HSE06 predicts that Sr₂FeO₂F₂ [I4/mmm, #139] (under uniaxial strain of -1.2% in the [110] direction) has a highest spin magnetic moment among all atomic sites of 3.564 μ_B, an elastic strain energy of 1.380 meV/atom and a longitudinal stress in uniaxial tension (+) or compression (−) of -2.470 GPa.
MS0 predicts that AgScZr₂ [P4mm, #99] has a V/N of 22 Å³/atom.
r2SCAN gives Ge4SSeTe2 [R3m] (-1% biaxial strain in the (0001) plane) an elastic strain energy of 1.454 meV/atom and a mean in-plane normal stress in the tension-positive convention of -0.920 GPa.
PET-OMat-S (machine-learned potential) predicts that VNb₂ [I4/mmm, #139] has a V/N of 17 Å³/atom.